Tl$_2$Au (I4/mcm), (101) surface plane, 6.7 Å thick film; PBE (remark: doubtful: it includes the strain energy of another functional's geometry); surface energy per unit area 0.42 J/m^2
Mg$_2$Au$_3$ (P-3m1), neutral magnesium monovacancy, cell size N$_{atoms}$ = 30; r2SCAN; electronic density of states near the Fermi level (within about 0.4 eV) 0.296 states/eV per atom
VOCl, two-dimensional crystal; r2SCAN; electronic density of states near the Fermi level (within about 0.4 eV) 0.298 states/eV per atom; spin polarization ratio near the Fermi energy 100 %; largest atomic spin magnetic moment 1.859 μB
Zn$_7$HgSeS$_7$ (Pm); PBE; directionally averaged hole effective mass (harmonic mean) 0.401 m0; mixing energy relative to HgZn$_7$S$_8$ and HgZn$_7$Se$_8$ in the Pm structure 3.965 meV/atom
Al3Ag (Pm-3m), (111) surface, 18.8 Å film; RPBE+D3 (remark: doubtful: it includes the strain energy of another functional's geometry); surface energy per unit area 0.92 J/m^2
HfTiCN (R3m), neutral interstitial oxygen atom, 28-atom supercell, elemental reference states; PBEsol; E$_f$ 0.68 eV
GaInAs$_2$ (P3m1), (11-20) surface plane, 10.3 Å thick film; r2SCAN; E$_{vac}$ − E$_{CBM}$ 3.97 eV
alpha-TiNI, selenium on the iodine site, 1 in every 8 substituted; MACE-MPA-0+D3(BJ) (machine-learned potential); substitutional energy 0.89 eV
monoclinic InGaO3 (C2/m); LAK; theoretical band gap E$_g$ 2.60 eV [lab value: band gap 3.3 eV (β-Ga2O3 type, approximate)]
Hg2MgZn2S2Te3 (Pm); WC (remark: doubtful: it includes the strain energy of another functional's geometry); mixing energy relative to Hg$_2$Zn$_3$S$_2$Te$_3$ and Hg$_2$Mg$_3$S$_2$Te$_3$ in the Cm structure -4.479 meV/atom
Zn$_2$SSe (R3m), (11-20) surface plane, 7.8 Å thick film; PBEsol; ionisation energy 5.87 eV
GaLiS$_2$ (Pmn2$_1$), neutral sulfur monovacancy (next to 3 Ga and 1 Li), 32-atom supercell, elemental reference states; PET-OMat-S (machine-learned potential); E$_f$ 2.79 eV
Be$_2$CaGe$_2$ (P4/nmm), neutral germanium monovacancy (4-fold site), cell size N$_{atoms}$ = 30; revTPSS; electronic density of states near the Fermi level (within about 0.4 eV) 0.164 states/eV per atom
fcc Tc, (001) surface plane, 9.7 Å thick film; PBE; electronic density of states near the Fermi level (within about 0.2 eV) 1.229 states/eV per atom
AgAuNa$_6$O$_4$ (Cmmm); WC; electron effective mass m* 0.91 m0
MoW2N3 (R32), Cl substituting for N, 1 in 12; r2SCAN; lattice parameter along the a axis 5.003 Å; cell parameter along the c axis 8.840 Å; doped-site bond distance d$_{avg}$, averaged over the 6 nearest neighbours 2.436 Å; ΔV$_{atom}$/V$_{atom}$ 4.831 %
Bi$_2$O$_2$Se (I4/mmm), neutral bismuth-on-selenium antisite defect, cell size N$_{atoms}$ = 25; PBE; mean outward displacement of first-shell atoms from the defect site 0.009 Å; largest displacement of a host atom 0.031 Å
InSc$_3$Y$_3$N$_7$ (R3m), lead on the scandium site (site 2 of 3), 1 in every 9 substituted; PBEsol; lattice parameter along the a axis 3.332 Å; cell parameter along the c axis 56.20 Å; doped-site bond distance d$_{avg}$, averaged over the 6 nearest neighbours 2.446 Å; ΔV$_{atom}$/V$_{atom}$ 1.575 %
Au$_2$La (Imma); PBE; lattice parameter along the a axis 4.727 Å; b-axis length 7.399 Å; cell parameter along the c axis 8.402 Å
YBe$_2$N$_2$Br (P-6m2), (11-20) surface plane, 9.4 Å thick film; PBEsol (remark: doubtful: the cells may differ in a second way, such as a distortion that only some of them made, so their differences needn't come from the stated change); E$_{vac}$ − E$_{CBM}$ 2.69 eV
Pt$_2$SnSe$_6$ (C2/m); PBE+D3(BJ); average layer-to-layer distance 5.157 Å
AgI-IV; PBE+D3; theoretical band gap E$_g$ 1.25 eV [lab value: AgI (wurtzite, P63mc): band gap 2.8 eV (300 K)]
ZnMg$_5$O$_6$ (Cmmm), sodium on the magnesium site (site 3 of 3), 1 in every 20 substituted; PW91 (remark: doubtful: it includes the strain energy of another functional's geometry); substitutional energy 3.94 eV
GeTiO$_3$, two-dimensional crystal; LDA; theoretical maximum gap around the Fermi energy 1.705 eV; theoretical gap between the highest occupied and lowest unoccupied levels 1.705 eV
PdCo, (001) surface slab, ~9 Å thick ({311} of the parent cubic lattice), outermost Pd replaced by Ir; PBEsol; vacuum work function 5.47 eV
tetragonal perovskite HfSrO$_3$, lanthanum on the strontium site, 1 in every 6 substituted; PET-OMat-S (machine-learned potential); substitutional energy 0.02 eV
AlZnIr$_4$B$_4$ (C2/m); PBEsol; volume per atom 11.1 Å^3/atom
Pt3Al (I4/mcm), (101) surface, 8.9 Å film; PBEsol; average nearest-neighbor distance 2.660 Å; film thickness t from the outermost nuclear positions 6.652 Å; minimum interatomic distance 2.650 Å
zinc-blende AlAs (F-43m), (110) surface, 4.1 Å film; PBE; ionisation energy 5.62 eV [lab value: AlAs (F-43m): ionisation energy 6 eV]
Sb4Se3Te3 (P-1), neutral Sb vacancy (site 2 of 2), 30-atom cell, from the pure elements; optB86b-vdW (remark: doubtful: it includes the strain energy of another functional's geometry); E$_f$ 1.42 eV
phenacite-type Ge$_3$N$_4$, (0001) surface plane, 6.1 Å thick film; PBE0@PBE; theoretical band gap E$_g$ 3.21 eV
AlGa$_2$P$_3$ (Imm2); SCAN; theoretical band gap E$_g$ 1.90 eV